Calculated properties

LiFe2GaRh2O8 (space group P43212), (100) surface by r²SCAN+U -> surface energy σ 1.5 J/m²
Rb<sub>2</sub>As<sub>3</sub>(101) surface (space group Fddd, #70) by DFT (r2SCAN) -> surface energy σ 0.2 J/m²
shandite-type Ni<sub>3</sub>In<sub>2</sub>S<sub>2</sub>(0001) surface, without spin polarization by DFT (r2SCAN) -> surface energy σ 0.6 J/m²
NbNOF<sub>6</sub>(111) surface (space group I2<sub>1</sub>3, #199) by r²SCAN+rVV10 -> surface energy σ 0.2 J/m²
Mn<sub>6</sub>Sc<sub>2</sub>S<sub>9</sub>(2-1-12) surface (space group P-31m, #162) by DFT (r2SCAN) -> surface energy σ 0.5 J/m²
Pt6AsTe3 (space group R3m), (0001) surface by DFT (r2SCAN) -> surface energy σ 0.1 J/m²
HgTe<sub>3</sub>(310) surface (space group Im-3m, #229) by r²SCAN+rVV10 -> surface energy σ 0.4 J/m²
Hg<sub>7</sub>Ge<sub>5</sub>F<sub>18</sub>(11-21) surface (space group P321, #150) by r²SCAN+D4 -> surface energy σ 0.2 J/m²
ordered Ca<sub>3</sub>Al<sub>2</sub>Sb<sub>3.75</sub>As<sub>0.25</sub>(001) surface (space group Pm, #6) by DFT (r2SCAN) (remark: may be polar) -> surface energy σ 0.6 J/m²
Li<sub>5</sub>GeP<sub>3</sub>(010) surface (space group Imm2, #44) by DFT (r2SCAN) -> surface energy σ 0.4 J/m²
LaIr<sub>3</sub>B<sub>2</sub>(10-11) surface (space group P6/mmm, #191) by DFT (r2SCAN) -> surface energy σ 1.5 J/m²
ZnAlON(010) surface (space group Pmc2<sub>1</sub>, #26) by DFT (r2SCAN) -> surface energy σ 1.8 J/m²
NaNbTe2 (space group P63/mmc), (0001) surface by r²SCAN+rVV10 (remark: may be polar) -> surface energy σ 0.8 J/m²
NbTc<sub>2</sub>Ge(110) surface (space group Fm-3m, #225) by DFT (r2SCAN) -> surface energy σ 2.3 J/m²
Sn17Te7S24Cl20 (space group P1), (001) surface by r²SCAN+rVV10 -> surface energy σ 0.1 J/m²
Mo<sub>2</sub>B(103) surface (space group I4/m, #87) by DFT (r2SCAN) -> surface energy σ 3.2 J/m²
Cs<sub>2</sub>CaP<sub>2</sub>O<sub>6</sub>(01-12) surface (space group R-3m, #166) by r²SCAN+rVV10 -> surface energy σ 0.6 J/m²
Cs2HgCdBr6 (space group Fm-3m), (210) surface, another cut by DFT (r2SCAN) (remark: perhaps lowered by a distortion) -> surface energy σ 0.1 J/m²
YGaH<sub>2</sub>(110) surface (space group Cmcm, #63) by r²SCAN+rVV10 -> surface energy σ 1.1 J/m²
WO<sub>3</sub>(111) surface (space group Fd-3m, #227) by r²SCAN+U (remark: may be polar) -> surface energy σ 2.1 J/m²
ordered Ga<sub>0.5</sub>Al<sub>0.5</sub>F<sub>3</sub>(010) surface (space group C2/m, #12) by DFT (r2SCAN) -> surface energy σ 0.9 J/m²
Na3BaCa3 (space group P-6m2), (10-12) surface by DFT (r2SCAN) -> surface energy σ 0.4 J/m²
YTiTaO<sub>6</sub>(11-2) surface (space group Cm, #8) by DFT (r2SCAN) -> surface energy σ 1.3 J/m²
CTe<sub>2</sub>(012) surface (space group Cmce, #64) by r²SCAN+rVV10 -> surface energy σ 0.2 J/m²